Computed values

## gallium mononitride, copper dopant on a gallium site, charge -1, spin 1/2, about Cs symmetry, nucleus: Ga with 4 N at 1.90 to 1.96 Å, 3.17 Å from the atom with the most spin, mean of 2 alike
PBEsol on HSE06 geometries results
remark: not a gapped ground state in this method; the isotropic part lacks core polarization
A_iso(⁶⁹Ga): -8.17 MHz
⁶⁹Ga anisotropic hyperfine parameter b (A∥ = a + 2b): 0.51 MHz

## gallium monophosphide, phosphorus-site vacancy paired with a gallium-site vacancy, charge -3, spin 1/2, about Cs symmetry, nucleus: Ga with 3 P at 2.42 to 2.53 Å and 1 Ga at 2.82 Å, 3.46 Å from the atom with the most spin, mean of 2 alike
PBEsol on HSE06 geometries results
remark: the isotropic part lacks core polarization
A_iso(⁶⁹Ga): 252 MHz
⁶⁹Ga anisotropic hyperfine parameter b (A∥ = a + 2b): 7.80 MHz

## zinc-blende GaAs in F-43m, vacancy of Ga, charge -2, spin 1/2, about C3v symmetry, nucleus: Ga with 4 As at 2.45 to 2.46 Å, 4.73 Å from the atom with the most spin, mean of 3 alike
PBEsol on HSE06 geometries results
remark: sensitive to the k-mesh; the isotropic part lacks core polarization
A_iso(⁶⁹Ga): -8.58 MHz
⁶⁹Ga anisotropic hyperfine parameter b (A∥ = a + 2b): -0.26 MHz

## indium gallium zinc oxide in P2/m, #10, interstitial oxygen paired with an aluminum dopant on a zinc site, Ga and Zn ordered in rows, charge 0, spin 1/2, about C1 symmetry, nucleus: Ga with 5 O at 1.82 to 2.18 Å, 1.82 Å from the atom with the most spin
DD-PBE0 on HSE06 geometries results
remark: this charge is never the stable one; the isotropic part lacks core polarization
A_iso(⁶⁹Ga): -66.9 MHz
⁶⁹Ga anisotropic hyperfine parameter b (A∥ = a + 2b): 1.25 MHz

## beta-Ga2O3 in C2/m, interstitial N, charge +2, spin 1/2, about C1 symmetry, nucleus: Ga with 4 O at 1.83 to 1.89 Å, 2.86 Å from the atom with the most spin
DD-PBE0 on HSE06 geometries results
remark: the isotropic part lacks core polarization
A_iso(⁶⁹Ga): -8.53 MHz
⁶⁹Ga anisotropic hyperfine parameter b (A∥ = a + 2b): 0.96 MHz